Computed values

[DFT-PBEsol] tetragonal CaRu2BGe2 (space group P4/mmm, #123), V_B^× defect, vs. pure elements, 24 atoms/cell: ΔEf = -0.52 eV
[TASK] ZrP2O6F2, nanosheet: ionization potential = 8.39 eV
[DFT-PBEsol] tetragonal WMo2O6 (space group P4_2/mnm, #136): elastic modulus C33 = 461.7 GPa, elastic modulus C44 = 147.3 GPa, VRH Poisson's ratio = 0.285
[DFT-r2SCAN] orthorhombic AlBNP (space group Pmc2_1, #26), O_N defect, 1/8 substitution: ΔE_sub = -1.08 eV
[DFT-r2SCAN] TaCo6Al5 (space group Cmmm), (010) surface, 6.1 Å film: DOS within ~0.2 eV of EF = 0.383 states/eV per atom, spin polarisation of the electronic states near the Fermi level = 12.27 %, largest on-site spin moment = 1.144 μB
[DFT-r2SCAN] tetragonal FeAlSi (space group I4mm, #107), V_Al^× defect, 27 atoms per supercell: DOS within ~0.4 eV of EF = 0.194 states/eV per atom, spin polarisation of the electronic states near the Fermi level = 38.81 %, total spin moment per cell = 6 μB, largest on-site spin moment = 0.996 μB
[MACE-MPA-0 (machine-learned potential)] tetragonal Mn2Au10AlIn (space group I4/mmm, #139) (remark: doubtful: the cell and its end members may not have kept one structure): ΔE_mix vs. P4/mmm MnAu5In and P4/mmm MnAu5Al = 24.50 meV per atom
[SevenNet-0 (machine-learned potential)] tetragonal ordered W0.375Mo0.625 (space group P4mm, #99), Fe_Mo defect (site 2 of 4), 1/20 substitution: ΔE_sub = 0.25 eV
[DFT-HSE06] Rh3Sn4 (space group C2/m), (100) surface, 12.5 Å film (remark: doubtful: it includes the strain energy of another functional's geometry): E_surf = 1.53 J/m^2
[DFT-PBEsol] triclinic Pb4Cd3S5Te2 (space group P1, #1): calculated widest gap in the density of states around EF = 0.637 eV, calculated highest occupied to lowest unoccupied eigenvalue gap = 0.637 eV
[DFT-r2SCAN] orthorhombic Ta5NbMo6 (space group Immm, #71): DOS within ~0.4 eV of EF = 0.739 states/eV per atom
[DFT-PBEsol] monoclinic In4AlP2As3 (space group Cm, #8): mh* (harmonic average over directions) = 0.077 m_e, shear modulus (VRH average) = 31.16 GPa, Hill-averaged Young's modulus = 80.29 GPa, VRH Poisson's ratio = 0.288, Vickers hardness HV from an empirical formula = 4.706 GPa